compound; symmetry; method; E_form [eV/atom]; measured
Fe2Co3; Pnma; PBE; -0.02; -
Hg9O8F2; P-1; r²SCAN+D4; -0.60; -
Co2 Li2 O12 S3; P1; r²SCAN+U; -1.72; -
FrFeSn2O6; P-31m; r²SCAN+U; -1.84; -
Au2 Mg1; Cmmm; r2SCAN; -0.46; -
ThNi2Pt3; P6/mmm; r2SCAN; -0.68; -
As2 Ba1 Cu2; I4/mmm; PBEsol; -0.54; -
NaNi2AlO6; Cmcm; r²SCAN+rVV10; -1.73; -
Si6 Tc1 Ti2; C222; r2SCAN; -0.51; -
cubic trilithium bismuthide; Fm-3m; r²SCAN+rVV10; -0.62; formation enthalpy -232.3 kJ/mol
SrCa(CO3)2; R-3; HSE06; -2.35; -
B6 Lu3 Os8; Fmmm; r2SCAN; -0.41; -
F3 Na1 Pb1; R3c; r²SCAN+rVV10; -2.72; -
Sc2H; P3m1; PBE; -0.32; -
LuCuMg3S5; P3m1; HSEsol; -1.56; -
Ba3 Pd1 S5; P63/mcm; r²SCAN+rVV10; -1.62; -